DFT results

KAgCl3 (R-3c), (0001) plane strained biaxially by +1.6% by PET-OMat-S (machine-learned potential) => energy relative to the unstrained cell 1.805 meV/atom, mean in-plane stress, positive in tension 0.670 GPa
Mn2PdNiSb2 (R3m), +2% biaxial strain in the (0001) plane by MACE-MPA-0 (machine-learned potential) => energy relative to the unstrained cell 7.096 meV/atom, mean in-plane stress, positive in tension 2.986 GPa
Pt7Cu (Fm-3m), +2% [111] uniaxial strain by GFN1-xTB (tight binding) => energy relative to the unstrained cell 0.595 meV/atom, uniaxial stress, positive in tension 0.643 GPa
21R-SiC, +6.75% shear deformation between [1-100] and [0001] by PET-OMat-S+D3(BJ) (machine-learned potential) => energy relative to the unstrained cell 23.63 meV/atom, shear stress 10.92 GPa
Nb5MoSn2 (P-4m2), -3% biaxial strain in the (001) plane by PET-OMat-S (machine-learned potential) => energy relative to the unstrained cell 33.84 meV/atom, mean in-plane stress, positive in tension -11.03 GPa
hexagonal YSi2, +3.38% shear deformation between [1-100] and [11-20] by DFT-PBEsol (remark: doubtful: the k-mesh, or the interpolation on it, may be too coarse) => energy relative to the unstrained cell -1.608 meV/atom, shear stress -0.339 GPa
Pr2Fe2O3Se2 (I4/mmm), +1.5% biaxial strain in the (001) plane by PET-OMat-S (machine-learned potential) => energy relative to the unstrained cell 4.775 meV/atom, mean in-plane stress, positive in tension 2.860 GPa
MgVF6 (C2/m), (100) plane strained biaxially by -2% by MACE-MPA-0+D3(BJ) (machine-learned potential) => energy relative to the unstrained cell 3.272 meV/atom, mean in-plane stress, positive in tension -1.845 GPa
AlB2-type CrB2 (P6/mmm), (0001) plane strained biaxially by +3%, remaining dimensions unchanged by PET-OMat-S (machine-learned potential) => energy relative to the unstrained cell 26.90 meV/atom, mean in-plane stress, positive in tension 17.64 GPa
C11H13ClN2O (P-1), +1% uniaxial strain along [100] by rVV10 => energy relative to the unstrained cell 0.082 meV/atom, uniaxial stress, positive in tension 0.090 GPa
CoRhNi10 (I4/mmm), +1.5% shear deformation between [001] and [110] by MACE-MPA-0 (machine-learned potential) => energy relative to the unstrained cell 1.086 meV/atom, shear stress 2.060 GPa
Np (P4/nmm), (001) plane strained biaxially by +3%, remaining dimensions unchanged by CHGNet 0.3.0 (machine-learned potential) (remark: doubtful: it relaxed to a cell whose proportions differ from the given one's by over 8%) => energy relative to the unstrained cell 44.14 meV/atom, mean in-plane stress, positive in tension 9.639 GPa
In3Al2N4As (Imm2), (001) plane strained biaxially by -0.8% by PET-MAD-S 1.6 (machine-learned potential) => energy relative to the unstrained cell 0.930 meV/atom, mean in-plane stress, positive in tension -1.231 GPa
Cr8Co (I4/mmm), -2.4% [100] uniaxial strain by MEAM (force field) => energy relative to the unstrained cell 5.064 meV/atom, uniaxial stress, positive in tension -5.828 GPa
TiNb3Co7Cu (R3m), -1.5% uniaxial strain along [11-20] by MACE-MPA-0 (machine-learned potential) => energy relative to the unstrained cell 1.876 meV/atom, uniaxial stress, positive in tension -3.191 GPa
Ba2MgS2Br2 (I4/mmm), (001) plane strained biaxially by +3.6% by DFT-PBEsol => energy relative to the unstrained cell 18.34 meV/atom, mean in-plane stress, positive in tension 2.675 GPa
CsRbLi2Br4 (Imm2), +3.6% shear deformation between [100] and [010] by DFT-r2SCAN => energy relative to the unstrained cell 0.740 meV/atom, shear stress 0.203 GPa
NbAs2 (C2/m), (001) plane strained biaxially by +2.4% by BEEF-vdW => energy relative to the unstrained cell 16.05 meV/atom, mean in-plane stress, positive in tension 5.556 GPa
beta-PbO2, (110) plane strained biaxially by -0.5% by MACE-MPA-0 (machine-learned potential) => energy relative to the unstrained cell 0.685 meV/atom, mean in-plane stress, positive in tension -1.506 GPa
Sn3Pb3STe5 (Cm), (001) plane strained biaxially by -0.8% by DFT-PBEsol => energy relative to the unstrained cell 1.285 meV/atom, mean in-plane stress, positive in tension -0.833 GPa
Cd3In2Al (Cmmm), (001) plane strained biaxially by -2.4% by DFT-PBEsol (remark: doubtful) => energy relative to the unstrained cell 9.124 meV/atom
Nb3TaVN5 (Cm), -1% biaxial strain in the (001) plane by DFT-PBEsol => energy relative to the unstrained cell 4.884 meV/atom, mean in-plane stress, positive in tension -7.482 GPa
DyCu2Si2 (I4/mmm), -1% [001] uniaxial strain by SevenNet-l3i5 (machine-learned potential) => energy relative to the unstrained cell 0.537 meV/atom, uniaxial stress, positive in tension -1.081 GPa
Ba6MoWO12 (R-3), +2% biaxial strain in the (10-10) plane by DFT-PBEsol => energy relative to the unstrained cell 5.007 meV/atom, mean in-plane stress, positive in tension 2.364 GPa